Formula, Space group, System, Theory, Net spin moment of the cell [μB], Largest spin moment on one atom [μB]
CdPbSe2, "R3m, No. 160", "phosphorus dopant on a selenium site (3-fold site), 1/14 substitution", SCAN+rVV10, 1, 0.287